DFT results

- BaFe2F7 (#2): r2SCAN+U ratio of bulk modulus to shear modulus 2.27, speed of sound (longitudinal) 4.52 km/s, transverse acoustic velocity 2.38 km/s, average acoustic velocity 2.66 km/s, Debye temp. 333 K, κ_min 0.91 W m-1 K-1
- Cs2Sn3I8 (#12): r2SCAN+rVV10 volume per atom 49.3 A^3/atom
- Ti3NbAu2C2 (#156): DFT-r2SCAN principal EFG component Vzz at the Nb site 5.52 ×10²¹ V/m², asymmetry parameter of the electric field gradient at Nb 0.00, Nb quadrupolar coupling magnitude 42.7 MHz, highest-frequency Nb NQR line 7.12 MHz
- ZrPdSi (#11): DFT-r2SCAN DOS(EF) 0.29 per eV per atom
- FePd5As (P4/mmm): DFT-r2SCAN net magnetic moment μ 0.00 μ_B/atom
- Sr3Au2Si4 (#12): DFT-r2SCAN E_form -0.68 eV/atom
- MgRu4Sn6 (I-42m): DFT-r2SCAN interband contribution to ε2 at 0.5 eV 35, interband contribution to ε2 at 0.75 eV 15, interband contribution to ε2 at 1 eV 13, interband contribution to ε2 at 1.25 eV 17, interband contribution to ε2 at 1.5 eV 17, interband contribution to ε2 at 2 eV 12
- LaHfCo6B4 (#47): DFT-r2SCAN principal EFG component Vzz at the La site 47.0 ×10²¹ V/m², asymmetry parameter of the electric field gradient at La 0.04, La quadrupolar coupling magnitude 234 MHz, highest-frequency La NQR line 50.2 MHz, principal EFG component Vzz at the Hf site -4.00 ×10²¹ V/m², asymmetry parameter of the electric field gradient at Hf 0.28